Calculated properties

Formula; Case; Method; Remark; Initial-state Ga 2p binding-energy shift from the perfect crystal (one atom 3.3 Å from the defect's centre) [eV]; Initial-state Ga 2p binding-energy shift from the perfect crystal (one atom 3.8 Å from the defect's centre) [eV]; Initial-state Ga 2p binding-energy shift from the perfect crystal (one atom 3.9 Å from the defect's centre) [eV]; Initial-state P 2p binding-energy shift from the perfect crystal (one atom 4.9 Å from the defect's centre) [eV]; Initial-state P 2p binding-energy shift from the perfect crystal (mean over 4 atoms 5.0 Å from the defect's centre) [eV]; Initial-state P 2p binding-energy shift from the perfect crystal (one atom 5.7 Å from the defect's centre) [eV]
cubic GaP; vacancy–nitrogen complex (V_P–N_P), q = +1; DFT-r2SCAN; "such values missed their lab check, which had only other elements; one k-point can split like atoms by about 0.3 eV"; 0.96; 0.75; 0.68; 0.30; 0.23; 0.22